Computed values

amorphous WO3 slab model of tungsten native oxide with 4.1 OH/nm² relative to an amorphous HfO2 slab with 6.7 OH/nm², initial uptake of tetrakis(tert-butoxo)hafnium with no inhibitor, precursor partial pressure 10 Pa; transition-state theory on optB88-vdW//r2SCAN+rVV10 (no better than guessing on published processes) (remark: r2SCAN+rVV10 missed its lab check on sticking probabilities; first steps on ideal surfaces, not a film's selectivity; one patch of a glass that a learned potential made; this approach missed its lab check on selectivity; uptake on oxidised W may be too high); orders of magnitude in uptake-rate ratio, oxidized W over HfO2, at 150 °C: 0.0; orders of magnitude in uptake-rate ratio, oxidized W over HfO2, at 250 °C: 0.0; orders of magnitude in uptake-rate ratio, oxidized W over HfO2, at 350 °C: 0.0